Calculated properties

Se6Ti2Zr (C2/m, No. 12) by HSE06+D3(BJ) (remark: doubtful: it includes the strain energy of another functional's geometry) -> heat of formation -1.32 eV/atom